| crystal | space group | system | method | result |
|---|---|---|---|---|
| L12 MgAg3 | Pm-3m | -0.8% biaxial strain in the (001) plane | PET-OMat-S (machine-learned potential) | strain-induced change in total energy 0.551 meV per atom; average in-plane normal stress (+ tensile, − compressive) -0.621 GPa |
| B2NP | P-4m2 | uniaxially strained by +4.5% along [001] | GGA-PBE | strain-induced change in total energy 24.57 meV per atom; axial stress under uniaxial loading (tensile positive) 20.12 GPa |
| zinc-blende InP | F-43m | -0.75% isotropic strain within the (111) plane | GFN1-xTB (tight binding) | strain-induced change in total energy 1.136 meV per atom; average in-plane normal stress (+ tensile, − compressive) -0.923 GPa |
| zinc-blende CdSe | - | +0.8% isotropic strain within the (001) plane | GGA-PBEsol | strain-induced change in total energy 0.382 meV per atom; average in-plane normal stress (+ tensile, − compressive) 0.338 GPa |
| tetragonal BaO2 | I4/mmm | under +4.5% shear between [110] and [001] | PET-MAD-S 1.6 (machine-learned potential) | strain-induced change in total energy 3.366 meV per atom; shear stress 1.482 GPa |
| zinc-blende ZnSe | F-43m | -1% isotropic strain within the (111) plane | PET-OMat-S (machine-learned potential) | strain-induced change in total energy 1.760 meV per atom; average in-plane normal stress (+ tensile, − compressive) -1.214 GPa |
| KTaO3 | Pm-3m | -1% isotropic strain within the (001) plane | LAK | strain-induced change in total energy 4.735 meV per atom; average in-plane normal stress (+ tensile, − compressive) -5.317 GPa |
| YNi2B2C | I4/mmm | (001) plane strained biaxially by -3%, remaining dimensions unchanged | MACE-MPA-0 (machine-learned potential) | strain-induced change in total energy 29.13 meV per atom; average in-plane normal stress (+ tensile, − compressive) -15.64 GPa |